Calculated properties

Q: What does r²SCAN give for tetragonal TiCu₃Zn₄ (#123)?
A: The electrons per atom (filled shells, Ti 3d) is 3.4, the band centre from the Fermi level (filled shells, Ti 3d) is -1.41 eV, the electrons per atom (filled shells, Cu 3d) is 9.8, the band centre from the Fermi level (filled shells, Cu 3d) is -3.26 eV, the electrons per atom (filled shells, Zn 3d) is 10 and the band centre from the Fermi level (filled shells, Zn 3d) is -7.53 eV.